Nb5Si3 (niobium silicide) (I4/mcm), r²SCAN geometry by HSE06 + Boltzmann transport with a constant mean free path (remark: the same calculation in r2SCAN missed its lab check) → ordinary weak-field Hall coefficient at 295 K (negative if electron-like) (field along a) -4.57 ×10⁻¹⁰ m³/C, ordinary weak-field Hall coefficient at 295 K (negative if electron-like) (field along c) -6.50 ×10⁻¹⁰ m³/C, ordinary weak-field Hall coefficient at 295 K (negative if electron-like) (averaged over directions) -5.21 ×10⁻¹⁰ m³/C
hexagonal close-packed Pb, r²SCAN geometry by LAK + Boltzmann transport with a constant mean free path (remark: the same calculation in r2SCAN missed its lab check; a component's sign depends on the scattering that is assumed) → ordinary weak-field Hall coefficient at 295 K (negative if electron-like) (field along a) 0.177 ×10⁻¹⁰ m³/C, ordinary weak-field Hall coefficient at 295 K (negative if electron-like) (field along c) 0.870 ×10⁻¹⁰ m³/C, ordinary weak-field Hall coefficient at 295 K (negative if electron-like) (averaged over directions) 0.408 ×10⁻¹⁰ m³/C
Ti2TlC (P63/mmc), r2SCAN structure by LAK + Boltzmann transport with a constant relaxation time (remark: the same calculation in r2SCAN missed its lab check on Hall coefficients for a constant mean free path; so anisotropic that a polycrystal's value can lie far from the mean) → ordinary weak-field Hall coefficient at 295 K (negative if electron-like) (field along a) 0.228 ×10⁻¹⁰ m³/C, ordinary weak-field Hall coefficient at 295 K (negative if electron-like) (field along c) 2.30 ×10⁻¹⁰ m³/C, ordinary weak-field Hall coefficient at 295 K (negative if electron-like) (averaged over directions) 0.919 ×10⁻¹⁰ m³/C
Y-Ni-Sn compound YNiSn (Pnma), r2SCAN-relaxed structure, b < a < c by r²SCAN + SOC + Boltzmann transport with a constant mean free path (remark: the same calculation in r2SCAN missed its lab check; so anisotropic that a polycrystal's value can lie far from the mean) → ordinary weak-field Hall coefficient at 295 K (negative if electron-like) (field along a) 5.33 ×10⁻¹⁰ m³/C, ordinary weak-field Hall coefficient at 295 K (negative if electron-like) (field along b) -0.333 ×10⁻¹⁰ m³/C, ordinary weak-field Hall coefficient at 295 K (negative if electron-like) (field along c) 2.91 ×10⁻¹⁰ m³/C, ordinary weak-field Hall coefficient at 295 K (negative if electron-like) (averaged over directions) 2.63 ×10⁻¹⁰ m³/C
Sr-Au-Al compound SrAu3Al2 (Pnma), structure optimized with r2SCAN, axes chosen so that a > c > b by PBEsol + Boltzmann transport with a constant relaxation time (remark: the same calculation in r2SCAN missed its lab check on Hall coefficients for a constant mean free path; a component's sign depends on the scattering that is assumed) → ordinary weak-field Hall coefficient at 295 K (negative if electron-like) (field along a) 0.826 ×10⁻¹⁰ m³/C, ordinary weak-field Hall coefficient at 295 K (negative if electron-like) (field along b) -6.80 ×10⁻¹⁰ m³/C, ordinary weak-field Hall coefficient at 295 K (negative if electron-like) (field along c) -3.96 ×10⁻¹⁰ m³/C, ordinary weak-field Hall coefficient at 295 K (negative if electron-like) (averaged over directions) -3.31 ×10⁻¹⁰ m³/C
L12 Ag3In by RPBE + Boltzmann transport with electron-phonon scattering (remark: the same calculation in r2SCAN missed its lab check on Hall coefficients for a constant mean free path) → ordinary weak-field Hall coefficient at 295 K (negative if electron-like) -0.418 ×10⁻¹⁰ m³/C, phonon-limited Hall mobility at 295 K 6.1 cm²/(V s)
C16 CuAl2, r²SCAN geometry by LAK + Boltzmann transport with a constant mean free path (remark: the same calculation in r2SCAN missed its lab check; a component's sign depends on the scattering that is assumed) → ordinary weak-field Hall coefficient at 295 K (negative if electron-like) (field along a) 0.960 ×10⁻¹⁰ m³/C, ordinary weak-field Hall coefficient at 295 K (negative if electron-like) (field along c) 0.109 ×10⁻¹⁰ m³/C, ordinary weak-field Hall coefficient at 295 K (negative if electron-like) (averaged over directions) 0.677 ×10⁻¹⁰ m³/C
LaPd3S4 (lanthanum palladium sulfide) (Pm-3n), r²SCAN geometry by r²SCAN + Boltzmann transport with a constant mean free path (remark: this method missed its lab check; the mean Hall coefficient's sign depends on the scattering that is assumed; the bands' parts of the mean Hall coefficient nearly cancel, so unequal scattering could change even its sign) → ordinary weak-field Hall coefficient at 295 K (negative if electron-like) 2.58 ×10⁻¹⁰ m³/C
L10 PtCd by r²SCAN + Boltzmann transport with electron-phonon scattering (remark: this method missed its lab check on Hall coefficients for a constant mean free path; the functionals disagree on the Hall coefficient's sign) → ordinary weak-field Hall coefficient at 295 K (negative if electron-like) (field along a) -0.684 ×10⁻¹⁰ m³/C, ordinary weak-field Hall coefficient at 295 K (negative if electron-like) (field along c) 1.55 ×10⁻¹⁰ m³/C, ordinary weak-field Hall coefficient at 295 K (negative if electron-like) (averaged over directions) 0.061 ×10⁻¹⁰ m³/C
IrSn2 (Fm-3m), r2SCAN structure by r²SCAN + SOC + Boltzmann transport with a constant relaxation time (remark: the same calculation in r2SCAN missed its lab check on Hall coefficients for a constant mean free path) → ordinary weak-field Hall coefficient at 295 K (negative if electron-like) 3.62 ×10⁻¹⁰ m³/C
B2 ScPt, r²SCAN geometry by HSE06 + Boltzmann transport with a constant relaxation time (remark: the same calculation in r2SCAN missed its lab check on Hall coefficients for a constant mean free path; the lattice has imaginary phonons at 295 K in one or more functionals) → ordinary weak-field Hall coefficient at 295 K (negative if electron-like) 0.086 ×10⁻¹⁰ m³/C
SnTaS2 (P63/mmc), r2SCAN structure by LAK + Boltzmann transport with a constant mean free path (remark: the same calculation in r2SCAN missed its lab check; may not be converged; so anisotropic that a polycrystal's value can lie far from the mean) → ordinary weak-field Hall coefficient at 295 K (negative if electron-like) (field along a) 3.41 ×10⁻¹⁰ m³/C, ordinary weak-field Hall coefficient at 295 K (negative if electron-like) (field along c) -1.79 ×10⁻¹⁰ m³/C, ordinary weak-field Hall coefficient at 295 K (negative if electron-like) (averaged over directions) 1.68 ×10⁻¹⁰ m³/C